Simulation summary

amorphous Si3N4 with 4.3 NH2 and 4.3 NH per nm², reaction N-H* + HfCl4 → N-HfCl3* + HCl at a full inhibitor layer of methanesulfonic acid (bound by MeSO3H + NH2* → CH3SO3* + NH3; 3.4 per nm²), less one molecule per cell,, 1.16 nm² cell by r2SCAN+rVV10 (remark: not checked against measurements; its edge-sharing tetrahedra may be unusually reactive; one patch of a glass that a learned potential made; the slab has a lower form) -> ΔE_rxn (separated reactants → adsorbed products) -0.57 eV, ΔE, separated reactants → separated products -0.12 eV
zinc-blende GaAs (F-43m), Ni on Ga's site, net spin 2 μB at charge -1 and 1 μB at charge -2 by HSE06 (remark: such values missed their lab check) -> emission linewidth at 0 K for hole capture by the -2 charge state 0.12 eV
GaN (gallium(III) nitride) (P6₃mc), wurtzite phase, under uniaxial tensile stress in the [10-11] direction by r2SCAN -> lateral strain normal to both the tensile axis and [-12-10] at 1% elongation -0.3 %, lateral strain normal to both the tensile axis and [-12-10] at 2.5% elongation -0.9 %, lateral strain normal to both the tensile axis and [-12-10] at 5% elongation -1.7 %, lateral strain normal to both the tensile axis and [-12-10] at 7.5% elongation -2.6 %, lateral strain normal to both the tensile axis and [-12-10] at 10% elongation -3.4 %, lateral strain normal to both the tensile axis and [-12-10] at 12.5% elongation -4.2 %
wet-etch reaction in which liquid water breaks the Si-Si bond of silicon modeled as a SiH(SiH₃)₂-SiH₃ cluster, in pure water, 3 extra waters treated explicitly, direct reaction without adduct formation, not the most favorable pathway found by DLPNO-CCSD(T)/CBS//B3LYP-D4 plus ωB97M-V/SMD solvation (remark: this method missed its lab check) -> Gibbs free energy barrier at 25 °C (largest rise from the reactants or any preceding minimum) 157.1 kJ mol⁻¹
the gas-phase reaction [Ba(OH)2]2 → 2 Ba(OH)2 by a collision-limit estimate on ωB97M-V//PBE0-D3(BJ) (remark: not checked against measurements) -> log₁₀ of the upper-bound high-pressure-limit rate coefficient in s⁻¹ at 200 °C -6.3, log₁₀ of the upper-bound high-pressure-limit rate coefficient in s⁻¹ at 300 °C -2.2, log₁₀ of the upper-bound high-pressure-limit rate coefficient in s⁻¹ at 400 °C 0.7
Si (silicon), B-Fe pair (B_Si–Feᵢ), charge 0, C3v symmetry, local vibrational mode: the highest of 2 found about its light atoms by PBEsol at r2SCAN's lattice (remark: further local modes may be missing) -> ω_harm (64-site cell, 1 k-point) 634 cm-1
gas-phase reaction ScCp2Me → ScCp2 + Me by a collision-limit estimate on ωB97M(2)//PBE0-D3(BJ) (remark: not checked against measurements) -> log₁₀ of the upper-bound high-pressure-limit rate coefficient in s⁻¹ at 200 °C -11.1, log₁₀ of the upper-bound high-pressure-limit rate coefficient in s⁻¹ at 300 °C -6.0, log₁₀ of the upper-bound high-pressure-limit rate coefficient in s⁻¹ at 400 °C -2.4
W-alloyed Cu(100), with a top-layer W fraction of 0.25 by r2SCAN+rVV10 (remark: the added element's arrangement is assumed) -> workfunction 4.7 eV
InGaZnO4 (P2/m), Al on Zn's site next to a vacancy of In, Ga and Zn ordered in rows, charge -1, spin 1/2, on the In site with 6 O at a mean 2.19 Å, about Cs symmetry by HSE06 -> net unpaired spin on all aluminum atoms combined 0.00 electrons, net unpaired spin on all gallium atoms combined 0.00 electrons, net unpaired spin on all indium atoms combined -0.01 electrons, net unpaired spin on all oxygen atoms combined 1.01 electrons, net unpaired spin on all zinc atoms combined 0.01 electrons
an isolated pair of neutral F and Rh atoms, lowest electronic state found, spin-unrestricted by scalar-relativistic r2SCAN -> number of excess majority-spin electrons at a distance of 1.1 Å 2, number of excess majority-spin electrons at a distance of 1.2 Å 2, number of excess majority-spin electrons at a distance of 1.3 Å 2, number of excess majority-spin electrons at a distance of 1.4 Å 2, number of excess majority-spin electrons at a distance of 1.5 Å 2, number of excess majority-spin electrons at a distance of 1.6 Å 2
CH₂OH* → CHOH* + H* on Ir(111) by optB88-vdW//rev-vdW-DF2 (remark: the same calculation in rev-vdW-DF2 missed its lab check) -> Ea from the adsorbed reactant 0.54 eV
clean W(110) surface, reaction [C5H7O2]* + Hf(MeCp)2Me(OMe) → Me* + [C5H7O2]Hf(MeCp)2(OMe)* (Hf(MeCp)2Me(OMe) = methoxo(methyl)bis(methylcyclopentadienyl)hafnium) at a full inhibitor layer of acetylacetone (enol) (bound by Hacac → C5H7O2* + ½ H2; 2.7 per nm²), 1.48 nm² supercell by optB88-vdW//r2SCAN+rVV10 (remark: not checked against measurements) -> ΔE_rxn (separated reactants → adsorbed products) 0.07 eV
C (interstitial) at the (111) Al₃Sc // (0001) Ru coincidence interface, Γ = 1/0.87 atoms/nm², 3:13 interface supercell, twisted by 16.1°, Ru lattice strained 2.7% and 2.7% by r2SCAN (remark: this method missed its lab check; an idealized interface, with no sites tried inside the Ru; the conductor would break within itself first) -> Rice-Wang embrittlement energy per solute atom, signed negative for embrittlers and positive for cohesion enhancers, solute ending up on the Ru fracture surface -0.72 eV, ΔW_sep (solute on the Ru fracture surface) -0.13 J m⁻²
amorphous multicomponent oxide with In, Ga and Zn cations in a mole ratio of 4:1:1, In atom (bonded to 5 O; 2.57 Å from the defect) at an O vacancy (charge +2; the missing O was bonded to 4 In; nearest metals In at 2.3 Å, In at 2.3 Å, In at 2.5 Å, In at 2.6 Å and Ga at 3.7 Å) by r2SCAN (remark: such values missed their lab check, which had only other elements; a learned potential made the glass) -> ¹¹⁵In nuclear quadrupole coupling constant (C_Q) 275 MHz, electric-field-gradient (EFG) asymmetry η 0.80
aqueous [La(OH)3(H2O)4], roughly pentagonal bipyramidal, singlet by B3LYP-D4/C-PCM with no outer waters -> highest normal-mode frequency (harmonic) 3825 cm-1
CaNi₂Si₂ (I4/mmm) by PBEsol (remark: not checked against measurements) -> square of the intraband plasma energy along the a axis 29.4 eV², c-axis Drude plasma energy squared 29.2 eV²
ZnO (P63mc) with Y on 2.78% of the Zn sites (1.2×10²¹ cm⁻³), periodic array of neutral dopants, at the undoped r2SCAN lattice, no spin-orbit coupling by r2SCAN (remark: not checked against measurements) -> valence-band shift ΔEv relative to the undoped crystal, aligned at the host cores -0.019 eV, spectral weight PKm(k) of the valence band edge state 90 %, Y contribution to the valence band maximum 0.1 %, change in CBM energy due to doping, with the host atom cores as reference 0.016 eV, spectral weight PKm(k) of the conduction band edge state 96 %, Y character of the CBM 1.7 %
m-phase ZrO₂ (P21/c) containing aluminum at 12.5% and niobium at 12.5% of all cations, fully relaxed Zr₂₄Al₄Nb₄O₆₄ supercell, one special quasi-random structure by r2SCAN+rVV10 (remark: not checked against measurements) -> VRH bulk modulus 191 GPa, Hill shear modulus, GH 82 GPa
amorphous multicomponent oxide with In, Ga and Zn cations in a mole ratio of 2:1:1, O atom (bonded to 2 In and 1 Ga at 1.88 to 2.20 Å), undefected host, quenched structure no. 1 by HSE06 on r2SCAN geometries (remark: such values missed their lab check; a learned potential made the glass) -> ¹⁷O quadrupole coupling C_Q (eQV_zz/h) 5.39 MHz
CoSi₂ (cobalt disilicide), open [11-2] step on the (111) surface, CaF₂ structure, non-reconstructed, from vicinal (153) with monolayer steps separated by 5.6 Å terraces, complete Si–Co–Si sandwich on top, step-edge termination with the third lowest PBEsol energy midway between the Si-rich and Co-rich limits, fewest neighbors on Co (4), 1 fewer Si per edge repeat than bulk and terraces account for, evaluated for the Co having 7 neighbors out to 2.76 Å by PBEsol -> z − z_bulk (z along the outward normal of the vicinal surface) 0.07 Å, average bond length change relative to bulk 0.2 %, centre of the occupied d band (εd − EF) -2.18 eV
quartz (silicon dioxide) (P3₂21), C on the O site (C_O), charge -2, C1 symmetry, local vibrational mode: the only one, in a phonon gap by r2SCAN -> angle between the c axis and the displacement of the defect C atom 57 degrees
decomposition HCN* → CN* + H* over Si-terminated IrSi(011), indexed with b < a < c by optB88-vdW//rev-vdW-DF2 (remark: not checked against measurements) -> reaction energy E_rxn, non-interacting separate adsorbates 0.04 eV
gaseous AlMe(OH), name: hydroxo(methyl)aluminium by binary-encounter-Bethe (BEB) theory on Hartree-Fock orbitals with an ωB97M-V threshold (remark: not checked against measurements) -> total electron-impact ionization cross section at 8 eV 0.139 Å², total electron-impact ionization cross section at 10 eV 0.547 Å², total electron-impact ionization cross section at 12 eV 0.914 Å², total electron-impact ionization cross section at 15 eV 1.70 Å², total electron-impact ionization cross section at 20 eV 3.52 Å², total electron-impact ionization cross section at 30 eV 5.92 Å²
the gas-phase oxidative addition Pt(CH3)2 + Si2H6 → Pt(SiH3)2(CH3)2 by ωB97M-V//ωB97X-D3(BJ) (remark: this method missed its lab check on transition metals' reaction enthalpies; a species has a lower, rearranged form) -> ΔH_rxn at 298 K -165.2 kJ mol⁻¹, reaction Gibbs energy ΔrG at 100 °C and 1 bar -101.1 kJ mol⁻¹, reaction Gibbs energy ΔrG at 200 °C and 1 bar -83.8 kJ mol⁻¹, reaction Gibbs energy ΔrG at 300 °C and 1 bar -66.7 kJ mol⁻¹, reaction Gibbs energy ΔrG at 400 °C and 1 bar -49.7 kJ mol⁻¹
F⁻ attack on Si(OH)₃-CH₂SiH₃ (a cluster representing SiC or SiCO) with Si–C cleavage in water, extra explicit waters: 2, etchant: 1 M, mechanism: associative by DLPNO-CCSD(T)/CBS//B3LYP-D4 plus ωB97M-V/SMD solvation (remark: this method missed its lab check) -> Gibbs free energy of the reactant complex relative to the separated reactants at 25 °C 1.9 kJ mol⁻¹, ΔG‡(TS1) vs. separated reactants (Si–F formation, 25 °C) 38.5 kJ mol⁻¹, ΔG(separated reactants → intermediate adduct) at 25 °C 26.3 kJ mol⁻¹, free energy of the second transition state (Si–C bond breaking and hydrogen transfer) relative to the isolated reactants at 25 °C 115.1 kJ mol⁻¹, product-complex free energy at 25 °C, referenced to the free reactants -62.9 kJ mol⁻¹
non-polar orthorhombic (Pbcn) HfO2 with Zr on 75% of the cation sites, with the dopants filling adjacent cation planes in turn, normal to the polar phase's c axis, stress-free, Zr24Hf8O64 cell by r2SCAN (remark: not checked against measurements) -> relative energy (polar Pca2_1 phase = 0) 59.2 meV per formula unit
amorphous multicomponent oxide with In, Ga and Zn cations in a mole ratio of 5:1:3, O atom (bonded to 3 In and 1 Zn; 2.50 Å from the defect) at an O vacancy holding two H (charge 0; as two H on metals; the missing O was bonded to 3 In and 1 Ga; nearest metals Ga at 1.9 Å, In at 2.3 Å, In at 2.3 Å, In at 2.4 Å and In at 3.5 Å) by r2SCAN (remark: such values missed their lab check; a learned potential made the glass) -> ¹⁷O quadrupole coupling C_Q (eQV_zz/h) 4.03 MHz, electric-field-gradient (EFG) asymmetry η 0.67
polar orthorhombic (Pca21) HfO₂ with Mg on 3.12% of the cation sites and compensating vacancies on 1.56% of the O sites, ε_biax = +2%, (111) film, one Hf₃₁MgO₆₃ SQS, monodomain, axes: 1 long, 3 along P (P = 0 in fluorite) by LDA (remark: not checked against measurements) -> elastic stiffness C11 338 GPa, elastic stiffness C22 388 GPa, elastic stiffness C33 390 GPa, elastic stiffness C23 124 GPa, elastic stiffness C13 101 GPa, elastic stiffness C12 127 GPa
polar orthorhombic (Pca21) ZrO₂ with Mg on 9.38% of the cation sites and compensating vacancies on 4.69% of the O sites, zero pressure, single Zr₂₉Mg₃O₆₁ SQS realization, uniform (no nucleation or domain walls) switching via Pbcm with through-plane O displacement past the cations by PBEsol (remark: the same calculation in r2SCAN+rVV10 missed its lab check; a more distorted form of the stress-free polar phase is lower; real films switch at far lower fields) -> theoretical intrinsic coercivity from the steepest slope of the polarization-reversal path, forward 16.9 MV/cm, intrinsic coercive field for backward switching, from the steepest slope of the energy path 12.1 MV/cm
Mo(110), with half a layer of O in threefold hollows (2×1), surface Mo atom (bonded to H, O and 10 Mo, and to C of the adsorbate; 1.2 Å below the adsorbate-free surface's top heavy atom) beside reacted InMe3 (split into CH3In (on Mo) and 2 × CH3 (on Mo)), coverage 0.89 per nm² by r2SCAN ΔSCF on r2SCAN+rVV10 geometries (remark: its lab check passed, but had no case like this; other products may be lower) -> binding energy of the Mo 3d5/2 photoemission line (zero at the Fermi level, calibrated using one measured line) 228.05 eV, ΔBE(Mo 3d5/2) vs. the substrate peak 0.15 eV, Mo 3d5/2 BE shift from the substrate line (initial-state part only) 0.27 eV, screening component of the substrate-referenced molybdenum 3d5/2 binding-energy shift -0.12 eV
hydroxylated monoclinic HfO2(-111), with 2.3 terminal OH and 2.3 bridging OH per nm², band of the bend of OH bonded to two Hf (mixed with the Hf-O stretch of OH bonded to two Hf; the 4th highest in wavenumber of 5 such; one mode per cell) at the reacting site before the step O-H* + O-HfCl3* → (O)2HfCl2* + HCl (earlier: HfCl4 binds at O-H and loses Cl as HCl), 1.3 nm² cell by r2SCAN+rVV10 (remark: such values missed their lab check in r2SCAN+rVV10; less sure, as it couples to atoms that were held) -> vibrational frequency in the harmonic approximation 605 cm-1
Ti₃O₅ (trititanium pentoxide) (C2/m) by rev-vdW-DF2 (remark: not checked against measurements) -> ΔEf -3.1 eV per atom; vs measured: formation enthalpy -2459.4 kJ/mol (298 K)